Calculated properties

With r2SCAN+rVV10, we obtain for HF adsorbed on bare Ta(110) (coverage 0.81 per nm², intact) (remark: at best metastable, as a reacted form is lower in r2SCAN+rVV10) a shortest bond from adsorbate F to surface Ta of 2.32 Å and a largest change in F-H bond length on adsorption of 0.063 Å. Calculations on SiF4 at bare θ-TaN(0001) with Ta termination (undissociated, 1.12 molecules/nm²) with r2SCAN+rVV10 (remark: the surface is metastable, as it has a lower form; at best metastable, as a reacted form is lower in r2SCAN+rVV10) yield a shortest bond from adsorbate F to surface Ta of 2.19 Å and a largest change in Si-F bond length on adsorption of 0.183 Å.